{"formula": "orthorhombic N4NbTa3", "sg": "Pmm2", "xc": "PET-OMat-S (machine-learned potential)", "relative energy E_rel (reference: Imm2 ordering) [meV atom⁻¹]": -0.192}
{"formula": "monoclinic AsGa3P2", "sg": "Cc", "xc": "MACE-MPA-0 (machine-learned potential)", "relative energy E_rel (reference: Imm2 ordering) [meV atom⁻¹]": -0.776}
{"formula": "monoclinic Al2Co2TiW", "sg": "Pm", "xc": "WC", "remark": "doubtful: it includes the strain energy of another functional's geometry", "relative energy E_rel (reference: Imm2 ordering) [meV atom⁻¹]": 16.00}
{"formula": "tetragonal AlGa2In2N5", "sg": "I-4m2", "xc": "PBE", "relative energy E_rel (reference: Imm2 ordering) [meV atom⁻¹]": 2.455}
{"formula": "orthorhombic GeSi4Sn", "sg": "C222", "xc": "PBEsol", "relative energy E_rel (reference: Imm2 ordering) [meV atom⁻¹]": -0.300}
{"formula": "monoclinic GeSc2Se2Te2", "sg": "C2", "case": "atomic ordering with C2 symmetry", "xc": "TPSS", "remark": "doubtful: it includes the strain energy of another functional's geometry", "relative energy E_rel (reference: Imm2 ordering) [meV atom⁻¹]": -3.531}
{"formula": "MgHgZnTe3", "sg": "C222", "xc": "PBE", "remark": "doubtful: it includes the strain energy of another functional's geometry", "relative energy E_rel (reference: Imm2 ordering) [meV atom⁻¹]": 0.522}
{"formula": "monoclinic GaInN3Sc", "sg": "C2/m", "xc": "r2SCAN+rVV10+SOC", "remark": "doubtful: it includes the strain energy of another functional's geometry", "relative energy E_rel (reference: Imm2 ordering) [meV atom⁻¹]": -8.265}
{"formula": "Zn5S2SeTe2", "sg": "C222", "xc": "LDA", "remark": "doubtful: it includes the strain energy of another functional's geometry", "relative energy E_rel (reference: Imm2 ordering) [meV atom⁻¹]": -0.091}
{"formula": "monoclinic Al2GaSb5Sc2", "sg": "Cc", "xc": "LAK", "remark": "doubtful: it includes the strain energy of another functional's geometry", "relative energy E_rel (reference: Imm2 ordering) [meV atom⁻¹]": 2.528}
{"formula": "monoclinic B4CoFe3", "sg": "Pc", "xc": "PBE", "remark": "doubtful: it includes the strain energy of another functional's geometry", "relative energy E_rel (reference: Imm2 ordering) [meV atom⁻¹]": 13.55}
{"formula": "monoclinic HfN3TiV", "sg": "C2/c", "xc": "LAK", "remark": "doubtful: it includes the strain energy of another functional's geometry", "relative energy E_rel (reference: Imm2 ordering) [meV atom⁻¹]": 5.563}
{"formula": "Ga2AlP3", "sg": "Cc", "xc": "PBEsol", "relative energy E_rel (reference: Imm2 ordering) [meV atom⁻¹]": -0.033}
{"formula": "monoclinic As2Ga3P", "sg": "Cm", "xc": "PBEsol", "remark": "doubtful: it includes the strain energy of another functional's geometry", "relative energy E_rel (reference: Imm2 ordering) [meV atom⁻¹]": 1.788}
{"formula": "orthorhombic GeO8SiSn2", "sg": "Immm", "xc": "LDA", "remark": "doubtful: it includes the strain energy of another functional's geometry", "relative energy E_rel (reference: Imm2 ordering) [meV atom⁻¹]": 3.815}
{"formula": "monoclinic Al3AsP2", "sg": "Cc", "xc": "RPBE", "remark": "doubtful: it includes the strain energy of another functional's geometry", "relative energy E_rel (reference: Imm2 ordering) [meV atom⁻¹]": -0.383}